According to DFT-r2SCAN, iridium diffusing by the vacancy mechanism in orthorhombic molybdenum mononitride in Pnma (on the Mo site, paired with a V_Mo, axes b < c < a) (remark: not checked against measurements; the perfect host can distort, which makes this less sure) has a vacancy–solute binding energy, positive for attraction of 0.63 eV.

At the r2SCAN+rVV10 level, the reaction Ti(NMe2)4 → Ti(NMe2)3* + NMe2* (dissociative adsorption) on unpassivated Ni(111) surface (slab model with a 0.83 nm² lateral cell) (remark: crowded by its periodic images) shows a transition-state interatomic distance of the Ti–N bond broken in the reaction of 2.95 Å and a lower bound on ν‡ (imaginary mode, absolute value) of 230 cm^-1.

According to DFT-r2SCAN, the 96 O atoms in amorphous In-Zn-O with In:Zn = 2:1 (defect-free, melt-quenched sample 4) (remark: such values missed their lab check; a learned potential made the glass) has a mean absolute C_Q(¹⁷O) (all sites) of 2.76 MHz, a mean absolute ¹⁷O C_Q of the 24 OM3 sites (M = metal) of 4.32 MHz, a mean absolute ¹⁷O C_Q of the 68 OM4 sites (M = metal) of 2.27 MHz and a mean absolute ¹⁷O C_Q of the 4 OM5 sites (M = metal) of 1.77 MHz.

At the r2SCAN on HSE06 geometries level, substitutional tungsten on the hafnium site (W$_{Hf}$) in ferroelectric orthorhombic hafnia (charge -3, spin 1/2, about C1 symmetry, nucleus: Hf with 7 O at 2.03 to 2.28 Å, 3.04 Å from the atom with the most spin) (remark: hardly checked against measurements for such a metal; the electron may be partly the host's own; the isotropic part lacks core polarization) shows a Hf-177 isotropic HFCC of -11.2 MHz and a ¹⁷⁷Hf anisotropic hyperfine parameter b (A∥ = a + 2b) of 0.87 MHz.

According to DFT-r2SCAN, the silicon-lithium pair (Si$_{Ge}$–Li$_{i}$) in diamond-cubic germanium (at the measured lattice, charge +1, C2v symmetry, atom: the defect's Si, with 4 Ge and 1 Li as neighbours) has a largest eigenvalue of the on-site force-constant matrix (all other atoms held fixed) of 12.7 eV/Å², an intermediate principal value of the onsite force-constant tensor Φ$_{ii}$ (all other atoms clamped) of 12.2 eV/Å² and an on-site force constant along the softest direction (all other atoms fixed) of 10.8 eV/Å².

At the ωB97X-D3(BJ) level, the transition state of the gas-phase protolysis Pt(CH3)3Cp + HI → Pt(CH3)3I + CpH (singlet pathway) shows a d(Pt–C) of the breaking bond of 2.39 Å, a Mayer bond order for the Pt-C bond being cleaved of 1.08, a d(H–I) of the breaking bond of 2.12 Å, a Mayer bond order for the H-I bond being cleaved of 0.48, a length of the forming Pt–I bond of 4.00 Å and a MBO of the forming Pt–I bond of 0.06.

According to DFT-r2SCAN, a Ga atom (neighbours O at 1.83, 1.84 and 1.88 Å; H at 1.60 Å; nearest metal Ga at 3.10 Å; 1.6 Å from the defect) at an O vacancy holding one H (charge 0; as H on metal; the missing O was bonded to 2 In and 2 Ga; nearest metals Ga at 1.9 Å, Ga at 2.1 Å, In at 2.2 Å, In at 2.6 Å and Ga at 3.4 Å) in amorphous In-Ga-O with In:Ga = 2:1 (remark: not checked against measurements; a learned potential made the glass; the structure isn't a minimum in HSE06; it may ionize in a larger cell; this method's Ga and In couplings were 30 to 70% too small in two measured radicals; the isotropic part lacks core polarization; this form is never the stable one in HSE06) has an isotropic hyperfine coupling a$_{iso}$ of gallium-69 of 340 MHz, a ⁶⁹Ga hyperfine tensor principal component with the smallest absolute value of 325 MHz, an intermediate-magnitude principal component of the gallium-69 hyperfine interaction of 326 MHz and a largest-magnitude principal value of the ⁶⁹Ga hyperfine tensor of 370 MHz.

At the optB88-vdW//rev-vdW-DF2 level, the reaction Ni(CH2CHCH2)(Cp)* → Ni(CH2CHCH)(Cp)* + H* on Si-terminated NiSi2(111) precovered with 2.6 N(CH3)2 per nm² (slab area 1.15 × 10⁻¹⁴ cm² per cell) (remark: the same calculation in rev-vdW-DF2 missed its lab check on clean surfaces' barriers) shows a reaction barrier measured from the adsorbed reactant of 1.48 eV and an E$_{TS}$ − E(gas-phase reactant) of 0.00 eV.

At the detailed balance with unit sticking on r2SCAN+rVV10//rev-vdW-DF2 level, AlI adsorbate on Al/Cu-terminated η2-CuAl(001) slab (axes b < c < a) (remark: the same calculation in rev-vdW-DF2 missed its lab check on binding energies) shows a log10 of the rate constant for desorption in s⁻¹ at 200 °C of -8.3, a log10 of the rate constant for desorption in s⁻¹ at 300 °C of -4.1 and a log10 of the rate constant for desorption in s⁻¹ at 400 °C of -1.2.

According to DFT-HSE06, the yttrium-oxygen pair (Y$_{La}$–O$_{i}$) in A-type lanthana (charge-state-specific ground-state geometry) (remark: it may have changed its form; not checked against measurements) has a (+2/0) charge transition level above the VBM at -2% biaxial strain in the (001) plane of 0.918 eV.

At the HISS level, the hydrogen-oxygen pair (H$_{i}$–O$_{i}$) in monoclinic gallium(III) oxide (total magnetic moment 0 μB for q = +1 and 1 μB for q = 0) (remark: a lower electronic state was found; one charge is never the lowest (negative U); one vibration describes it poorly; the host also self-traps holes; from an extrapolated curve; such barriers missed their lab check, and real ones can be far lower) shows a hole capture barrier from Marcus theory (initial charge state 0) of 0.06 eV.

According to DFT-HSE06, the cadmium-oxygen pair (Cd$_{Ga}$–O$_{P}$) in zinc-blende gallium phosphide (charge -1, spin 1/2, about C3v symmetry, nucleus: P with 4 Ga at 2.36 to 2.38 Å, 6.08 Å from the atom with the most spin, mean of 6 alike) (remark: this charge is never the stable one; probably depends on the cell's size; the isotropic part lacks core polarization) has a smallest-magnitude principal value of the ³¹P hyperfine tensor of 53.8 MHz, an intermediate-magnitude principal value of the ³¹P hyperfine tensor of 55.2 MHz and a ³¹P principal hyperfine coupling constant (largest in magnitude) of 59.7 MHz.